Relaxed structures from a DFT study of the reaction Si2Cl6 → SiCl3* + SiCl3* (dissociative adsorption; SiCl3 = trichlorosilyl) on bare InAs(110)

They can include metastable forms and reference structures, such as a clean host or a free molecule. Learned potentials proposed many of the starting structures, and made any amorphous part.

A slab (As30Cl6In30Si2), relaxed in r2SCAN+rVV10 with the first 24 atoms held:
68
Lattice="12.9027 0 0 0 12.1648 0 0 0 27.5" pbc="T T F"
As 2.15 1.718 6.001
As 6.451 1.719 6
As 10.752 1.718 6.001
As 2.151 7.801 6
As 6.451 7.801 6
As 10.752 7.801 6
In 0 0.429 6.723
In 4.301 0.43 6.723
In 8.601 0.43 6.723
In 0 6.512 6.723
In 4.301 6.512 6.723
In 8.602 6.512 6.723
In 2.15 3.001 8.326
In 6.451 3 8.326
In 10.753 3.001 8.326
In 2.151 9.083 8.326
In 6.451 9.083 8.326
In 10.752 9.083 8.326
As 0 4.536 8.421
As 4.301 4.535 8.42
As 8.602 4.535 8.42
As 0 10.617 8.421
As 4.301 10.618 8.421
As 8.602 10.618 8.421
As 6.451 1.539 10.55
As 2.149 1.543 10.564
As 10.754 1.542 10.564
In 0 6.079 10.567
In 4.296 6.09 10.556
In 8.606 6.09 10.555
As 2.146 7.638 10.565
As 6.451 7.636 10.569
As 10.756 7.638 10.566
In 0 12.155 10.568
In 4.299 12.156 10.567
In 8.604 12.154 10.568
As -0.001 4.535 12.711
As 4.286 4.53 12.683
As 8.615 4.528 12.682
As 0 10.619 12.72
As 4.306 10.622 12.715
As 8.597 10.623 12.718
In 2.143 2.992 12.8
In 6.449 3.022 12.754
In 10.759 2.991 12.8
In 2.156 9.09 12.803
In 6.452 9.08 12.815
In 10.748 9.09 12.803
In 4.309 0.432 14.421
In 8.59 0.436 14.42
In 12.901 0.433 14.418
In 4.291 6.491 14.389
In 8.612 6.487 14.387
In 12.901 6.518 14.402
As 2.151 1.721 15.134
As 10.749 1.723 15.136
As 6.449 1.77 15.071
As 6.453 7.747 15.117
As 2.156 7.796 15.126
As 10.745 7.796 15.127
Cl 4.743 10.631 16.846
Cl 8.134 10.654 16.87
Si 6.429 10.915 17.986
Cl 4.728 1.889 18.453
Cl 8.08 1.91 18.508
Si 6.402 0.881 18.999
Cl 6.429 9.466 19.405
Cl 6.369 0.606 21.014

A slab (As30Cl6In30Si2), relaxed in r2SCAN+rVV10 with the first 24 atoms held:
68
Lattice="12.9027 0 0 0 12.1648 0 0 0 27.5" pbc="T T F"
As 2.15 1.718 6.001
As 6.451 1.719 6
As 10.752 1.718 6.001
As 2.151 7.801 6
As 6.451 7.801 6
As 10.752 7.801 6
In 0 0.429 6.723
In 4.301 0.43 6.723
In 8.601 0.43 6.723
In 0 6.512 6.723
In 4.301 6.512 6.723
In 8.602 6.512 6.723
In 2.15 3.001 8.326
In 6.451 3 8.326
In 10.753 3.001 8.326
In 2.151 9.083 8.326
In 6.451 9.083 8.326
In 10.752 9.083 8.326
As 0 4.536 8.421
As 4.301 4.535 8.42
As 8.602 4.535 8.42
As 0 10.617 8.421
As 4.301 10.618 8.421
As 8.602 10.618 8.421
As 10.749 7.621 10.549
In 0.004 0.008 10.556
In 8.596 0.009 10.555
As 2.153 1.556 10.566
As 6.445 1.556 10.567
As 10.751 1.554 10.569
In 4.297 6.073 10.566
In 8.597 6.073 10.566
In 12.901 6.073 10.568
As 2.149 7.625 10.564
As 6.446 7.624 10.563
In 4.299 12.162 10.565
As 4.296 4.538 12.72
As 8.601 4.541 12.716
As 12.892 4.54 12.717
As 0.01 10.612 12.683
As 4.296 10.618 12.71
As 8.583 10.61 12.68
In 2.14 3.008 12.804
In 6.45 3.007 12.807
In 10.745 2.999 12.816
In 2.153 9.073 12.803
In 6.438 9.074 12.799
In 10.749 9.105 12.754
In 0.005 0.408 14.389
In 4.296 0.434 14.403
In 8.584 0.402 14.386
In 4.294 6.515 14.418
In 8.607 6.519 14.419
In 12.885 6.515 14.423
As 2.14 1.714 15.127
As 6.454 1.711 15.13
As 10.744 1.661 15.116
As 2.141 7.803 15.137
As 6.447 7.805 15.133
As 10.746 7.855 15.072
Cl 12.433 4.54 16.845
Cl 9.041 4.551 16.836
Si 10.735 4.802 17.971
Cl 12.423 7.939 18.498
Cl 9.07 7.95 18.501
Si 10.744 6.921 19.007
Cl 10.724 3.333 19.37
Cl 10.745 6.623 21.02

A slab (As30Cl6In30Si2), relaxed in r2SCAN+rVV10 with the first 24 atoms held:
68
Lattice="12.9027 0 0 0 12.1648 0 0 0 27.5" pbc="T T F"
As 2.15 1.718 6.001
As 6.451 1.719 6
As 10.752 1.718 6.001
As 2.151 7.801 6
As 6.451 7.801 6
As 10.752 7.801 6
In 0 0.429 6.723
In 4.301 0.43 6.723
In 8.601 0.43 6.723
In 0 6.512 6.723
In 4.301 6.512 6.723
In 8.602 6.512 6.723
In 2.15 3.001 8.326
In 6.451 3 8.326
In 10.753 3.001 8.326
In 2.151 9.083 8.326
In 6.451 9.083 8.326
In 10.752 9.083 8.326
As 0 4.536 8.421
As 4.301 4.535 8.42
As 8.602 4.535 8.42
As 0 10.617 8.421
As 4.301 10.618 8.421
As 8.602 10.618 8.421
As 2.15 1.541 10.553
As 6.453 1.543 10.563
As 10.751 1.541 10.562
In 4.307 6.088 10.556
In 8.602 6.079 10.565
In 12.898 6.089 10.557
As 2.151 7.634 10.564
As 6.455 7.638 10.567
As 10.748 7.639 10.567
In 0 12.155 10.569
In 4.302 12.157 10.566
In 8.601 12.156 10.567
As 4.313 4.53 12.685
As 8.602 4.53 12.707
As 12.892 4.526 12.682
As 0.006 10.622 12.721
As 4.296 10.627 12.717
As 8.601 10.619 12.718
In 2.152 3.016 12.766
In 6.455 2.99 12.802
In 10.747 2.99 12.798
In 2.153 9.082 12.805
In 6.445 9.091 12.806
In 10.755 9.09 12.806
In 0.014 0.441 14.415
In 4.282 0.433 14.43
In 8.598 0.432 14.416
In 4.312 6.493 14.388
In 8.604 6.511 14.398
In 12.887 6.488 14.383
As 6.446 1.72 15.135
As 10.753 1.718 15.133
As 2.147 1.774 15.092
As 2.146 7.749 15.104
As 6.451 7.792 15.126
As 10.756 7.794 15.128
Cl 4.049 10.505 16.83
Cl 0.669 10.682 17.091
Si 2.432 10.407 18.093
Cl 2.92 1.7 18.824
Cl 2.411 8.587 18.985
Si 2.69 12.059 19.715
Cl 4.344 11.61 20.809
Cl 1.047 12.07 20.911

A slab (As30Cl6In30Si2), relaxed in r2SCAN+rVV10 with the first 24 atoms held:
68
Lattice="12.9027 0 0 0 12.1648 0 0 0 27.5" pbc="T T F"
As 2.15 1.718 6.001
As 6.451 1.719 6
As 10.752 1.718 6.001
As 2.15 7.801 6
As 6.451 7.801 6
As 10.752 7.801 6
In 0 0.429 6.724
In 4.301 0.43 6.723
In 8.601 0.43 6.723
In 0 6.512 6.722
In 4.301 6.512 6.723
In 8.602 6.512 6.723
In 2.15 3.001 8.326
In 6.451 3 8.326
In 10.753 3.001 8.326
In 2.151 9.083 8.326
In 6.451 9.083 8.326
In 10.752 9.083 8.326
As 0 4.536 8.421
As 4.301 4.535 8.42
As 8.602 4.535 8.42
As 0 10.617 8.421
As 4.301 10.618 8.421
As 8.602 10.618 8.421
As 2.149 1.544 10.562
As 6.452 1.542 10.556
As 10.754 1.543 10.562
In 0 6.082 10.563
In 4.299 6.085 10.559
In 8.603 6.085 10.559
As 2.149 7.636 10.565
As 6.451 7.635 10.567
As 10.753 7.636 10.565
In 0 12.156 10.567
In 4.3 12.158 10.566
In 8.603 12.158 10.567
As 0 4.537 12.703
As 4.293 4.526 12.689
As 8.609 4.525 12.688
As 0 10.619 12.717
As 4.305 10.624 12.713
As 8.598 10.624 12.714
In 2.144 2.994 12.797
In 6.451 3.007 12.778
In 10.759 2.994 12.797
In 2.155 9.09 12.8
In 6.452 9.085 12.809
In 10.747 9.09 12.8
In -0.001 0.434 14.412
In 4.303 0.422 14.432
In 8.599 0.424 14.433
In -0.001 6.514 14.397
In 4.293 6.494 14.386
In 8.609 6.492 14.386
As 2.148 1.726 15.128
As 6.451 1.749 15.099
As 10.754 1.727 15.128
As 2.154 7.795 15.123
As 6.452 7.761 15.115
As 10.747 7.794 15.123
Cl 4.533 10.597 16.826
Cl 8.372 10.6 16.832
Cl 4.534 1.337 18.459
Cl 8.357 1.343 18.46
Si 5.267 11.615 18.454
Si 7.63 11.618 18.457
Cl 4.62 10.632 20.11
Cl 8.276 10.641 20.116

A slab (As30Cl6In30Si2), relaxed in r2SCAN+rVV10 with the first 24 atoms held:
68
Lattice="12.9027 0 0 0 12.1648 0 0 0 27.5" pbc="T T F"
As 2.15 1.718 6.001
As 6.451 1.719 6
As 10.752 1.718 6.001
As 2.151 7.801 6
As 6.451 7.801 6
As 10.752 7.801 6
In 0 0.429 6.723
In 4.301 0.43 6.723
In 8.601 0.43 6.723
In 0 6.512 6.723
In 4.301 6.512 6.723
In 8.602 6.512 6.723
In 2.15 3.001 8.326
In 6.451 3 8.326
In 10.753 3.001 8.326
In 2.151 9.083 8.326
In 6.451 9.083 8.326
In 10.752 9.083 8.326
As 0 4.536 8.421
As 4.301 4.535 8.42
As 8.602 4.535 8.42
As 0 10.617 8.421
As 4.301 10.618 8.421
As 8.602 10.618 8.421
As 2.138 1.519 10.528
As 6.451 1.496 10.53
In 4.309 6.112 10.543
As 10.765 1.535 10.572
In 8.606 6.088 10.562
In 12.884 6.089 10.555
As 2.14 7.631 10.557
As 10.749 7.649 10.569
As 6.46 7.658 10.58
In 4.277 12.138 10.591
In 8.627 12.149 10.568
In 12.9 12.121 10.597
In 6.436 3.076 12.633
In 2.156 2.989 12.719
As -0.001 4.524 12.669
As 8.626 4.523 12.689
As 4.286 4.552 12.661
As 8.601 10.575 12.703
In 10.774 2.977 12.812
In 2.167 9.047 12.815
In 10.781 9.059 12.836
As 0.023 10.617 12.769
As 4.273 10.654 12.759
In 6.397 9.079 12.853
In 8.848 0.317 14.425
In 4.325 6.449 14.446
In 0 6.47 14.394
In 8.58 6.466 14.433
In 0.104 0.398 14.53
As 6.401 1.369 14.737
In 3.959 0.059 14.849
As 2.128 1.92 15.075
As 2.159 7.727 15.122
As 10.75 7.746 15.143
As 10.834 1.734 15.193
As 6.45 7.783 15.153
Cl 8.189 4.067 16.514
Si 6.559 2.79 16.552
Cl 4.893 3.993 16.714
Cl 1.118 10.798 16.888
Si 3.202 11.153 17.113
Cl 3.964 9.436 17.943
Cl 6.738 1.742 18.286
Cl 3.285 0.427 18.586

A slab (As30Cl6In30Si2), relaxed in r2SCAN+rVV10 with the first 24 atoms held:
68
Lattice="12.9027 0 0 0 12.1648 0 0 0 27.5" pbc="T T F"
As 2.15 1.718 6.001
As 6.451 1.719 6
As 10.752 1.718 6.001
As 2.151 7.801 6
As 6.451 7.801 6
As 10.752 7.801 6
In 0 0.429 6.723
In 4.301 0.43 6.723
In 8.601 0.43 6.723
In 0 6.512 6.723
In 4.301 6.512 6.723
In 8.602 6.512 6.723
In 2.15 3.001 8.326
In 6.451 3 8.326
In 10.753 3.001 8.326
In 2.151 9.083 8.326
In 6.451 9.083 8.326
In 10.752 9.083 8.326
As 0 4.536 8.421
As 4.301 4.535 8.42
As 8.602 4.535 8.42
As 0 10.617 8.421
As 4.301 10.618 8.421
As 8.602 10.618 8.421
As 6.453 1.533 10.543
In 4.281 0.006 10.56
In 8.625 0.007 10.56
As 2.136 1.548 10.567
As 10.769 1.549 10.57
In 12.9 6.05 10.58
In 4.28 6.1 10.553
In 8.617 6.092 10.56
As 2.125 7.625 10.555
As 6.451 7.627 10.56
As 10.77 7.624 10.555
In 0.002 12.133 10.584
In 6.442 3.179 12.623
As 12.9 4.525 12.74
As 4.249 4.581 12.7
As 8.641 4.579 12.72
As 0.007 10.576 12.729
As 4.275 10.572 12.655
As 8.625 10.583 12.661
In 2.143 2.978 12.813
In 10.751 2.98 12.817
In 2.151 9.008 12.828
In 10.758 9.029 12.814
In 6.453 9.081 12.795
In 12.892 0.399 14.41
In 4.1 0.202 14.508
In 8.775 0.214 14.52
In 4.382 6.449 14.523
In 0.012 6.499 14.456
In 8.558 6.503 14.491
As 6.433 1.466 14.629
As 6.46 7.896 15.131
As 2.11 1.72 15.159
As 10.776 1.723 15.164
As 2.184 7.756 15.17
As 10.752 7.783 15.158
Cl 6.298 4.48 16.158
Si 6.385 2.31 16.832
Cl 4.779 10.987 16.861
Cl 8.123 11.018 16.874
Si 6.436 12.148 17.581
Cl 8.178 2.625 17.844
Cl 4.595 2.501 17.885
Cl 6.44 11.745 19.584

A slab (As30Cl6In30Si2), relaxed in r2SCAN+rVV10 with the first 24 atoms held:
68
Lattice="12.9027 0 0 0 12.1648 0 0 0 27.5" pbc="T T F"
As 2.15 1.718 6.001
As 6.451 1.719 6
As 10.752 1.718 6.001
As 2.151 7.801 6
As 6.451 7.801 6
As 10.752 7.801 6
In 0 0.429 6.723
In 4.301 0.43 6.723
In 8.601 0.43 6.723
In 0 6.512 6.723
In 4.301 6.512 6.723
In 8.602 6.512 6.723
In 2.15 3.001 8.326
In 6.451 3 8.326
In 10.753 3.001 8.326
In 2.151 9.083 8.326
In 6.451 9.083 8.326
In 10.752 9.083 8.326
As 0 4.536 8.421
As 4.301 4.535 8.42
As 8.602 4.535 8.42
As 0 10.617 8.421
As 4.301 10.618 8.421
As 8.602 10.618 8.421
As 2.149 1.543 10.564
As 6.451 1.539 10.551
As 10.754 1.543 10.564
In -0.001 6.08 10.566
In 4.296 6.09 10.555
In 8.607 6.09 10.556
As 2.146 7.638 10.566
As 6.451 7.635 10.569
As 10.756 7.638 10.566
In 0 12.155 10.567
In 4.299 12.156 10.567
In 8.603 12.155 10.567
As 0 4.535 12.71
As 4.287 4.529 12.682
As 8.616 4.528 12.682
As 0 10.62 12.72
As 4.306 10.623 12.716
As 8.597 10.623 12.717
In 2.143 2.991 12.801
In 6.451 3.023 12.756
In 10.76 2.991 12.801
In 2.156 9.09 12.804
In 6.452 9.081 12.815
In 10.747 9.09 12.804
In -0.001 0.433 14.419
In 4.311 0.433 14.423
In 8.591 0.435 14.421
In 0 6.517 14.402
In 4.291 6.489 14.388
In 8.613 6.488 14.387
As 2.152 1.722 15.135
As 10.75 1.722 15.136
As 6.451 1.771 15.074
As 6.453 7.746 15.117
As 2.157 7.796 15.127
As 10.746 7.796 15.127
Cl 4.74 10.624 16.838
Cl 8.132 10.644 16.862
Si 6.427 10.896 17.98
Cl 4.727 1.867 18.467
Cl 8.082 1.883 18.525
Si 6.4 0.854 19.008
Cl 6.425 9.434 19.386
Cl 6.365 0.562 21.021

A slab (As30Cl6In30Si2), relaxed in r2SCAN+rVV10 with the first 24 atoms held:
68
Lattice="12.9027 0 0 0 12.1648 0 0 0 27.5" pbc="T T F"
As 2.15 1.718 6.001
As 6.451 1.719 6
As 10.752 1.718 6.001
As 2.151 7.801 6
As 6.451 7.801 6
As 10.752 7.801 6
In 0 0.429 6.723
In 4.301 0.43 6.723
In 8.601 0.43 6.723
In 0 6.512 6.723
In 4.301 6.512 6.723
In 8.602 6.512 6.723
In 2.15 3.001 8.326
In 6.451 3 8.326
In 10.753 3.001 8.326
In 2.151 9.083 8.326
In 6.451 9.083 8.326
In 10.752 9.083 8.326
As 0 4.536 8.421
As 4.301 4.535 8.42
As 8.602 4.535 8.42
As 0 10.617 8.421
As 4.301 10.618 8.421
As 8.602 10.618 8.421
In 0.003 0.007 10.557
In 8.597 0.006 10.557
As 2.153 1.556 10.566
As 6.448 1.556 10.566
As 10.752 1.553 10.568
In 4.302 6.073 10.566
In 8.601 6.075 10.565
In 12.901 6.073 10.569
As 2.151 7.622 10.56
As 6.45 7.625 10.562
As 10.751 7.625 10.555
In 4.301 12.163 10.564
As 4.303 4.535 12.717
As 8.608 4.548 12.715
As 12.897 4.537 12.721
As 0.01 10.607 12.681
As 4.3 10.613 12.704
As 8.59 10.614 12.687
In 2.148 3.007 12.806
In 6.46 3.009 12.805
In 10.748 3 12.813
In 2.156 9.073 12.794
In 6.447 9.074 12.799
In 10.748 9.099 12.771
In 0.016 0.404 14.384
In 4.297 0.428 14.396
In 8.595 0.413 14.392
In 4.305 6.515 14.412
In 8.619 6.513 14.438
In 12.894 6.525 14.407
As 2.146 1.712 15.127
As 6.451 1.707 15.124
As 10.761 1.667 15.115
As 2.152 7.803 15.128
As 6.455 7.805 15.131
As 10.761 7.852 15.095
Cl 8.748 4.373 16.742
Cl 12.099 4.693 17.129
Si 10.3 4.516 18.083
Cl 8.852 7.778 18.438
Cl 10.335 2.814 19.185
Si 9.883 6.363 19.464
Cl 11.645 7.118 20.134
Cl 8.762 5.728 21.036

A slab (As30Cl6In30Si2), relaxed in r2SCAN+rVV10 with the first 24 atoms held:
68
Lattice="12.9027 0 0 0 12.1648 0 0 0 27.5" pbc="T T F"
As 2.15 1.718 6.001
As 6.451 1.719 6
As 10.752 1.718 6.001
As 2.15 7.801 6
As 6.451 7.801 6
As 10.752 7.801 6
In 0 0.429 6.724
In 4.301 0.43 6.723
In 8.601 0.43 6.723
In 0 6.512 6.722
In 4.301 6.512 6.723
In 8.602 6.512 6.723
In 2.15 3.001 8.326
In 6.451 3 8.326
In 10.753 3.001 8.326
In 2.151 9.083 8.326
In 6.451 9.083 8.326
In 10.752 9.083 8.326
As 0 4.536 8.421
As 4.301 4.535 8.42
As 8.602 4.535 8.42
As 0 10.617 8.421
As 4.301 10.618 8.421
As 8.602 10.618 8.421
As 2.149 1.544 10.562
As 6.452 1.542 10.556
As 10.754 1.543 10.562
In 0 6.082 10.564
In 4.3 6.085 10.559
In 8.603 6.085 10.559
As 2.15 7.636 10.564
As 6.451 7.635 10.567
As 10.754 7.636 10.565
In 0 12.156 10.567
In 4.301 12.158 10.566
In 8.603 12.157 10.567
As 0 4.536 12.704
As 4.293 4.526 12.689
As 8.609 4.525 12.688
As 0 10.619 12.718
As 4.305 10.624 12.713
As 8.598 10.624 12.714
In 2.144 2.994 12.797
In 6.451 3.007 12.778
In 10.759 2.994 12.797
In 2.156 9.09 12.8
In 6.452 9.085 12.809
In 10.748 9.09 12.8
In 0 0.434 14.412
In 4.304 0.422 14.433
In 8.6 0.423 14.433
In -0.001 6.514 14.397
In 4.293 6.494 14.386
In 8.608 6.492 14.385
As 2.149 1.726 15.128
As 6.451 1.749 15.099
As 10.754 1.727 15.128
As 2.154 7.795 15.123
As 6.451 7.761 15.115
As 10.747 7.794 15.123
Cl 4.531 10.599 16.832
Cl 8.368 10.598 16.826
Cl 4.543 1.345 18.456
Cl 8.366 1.338 18.46
Si 5.27 11.62 18.456
Si 7.633 11.615 18.454
Cl 4.623 10.646 20.116
Cl 8.279 10.633 20.11
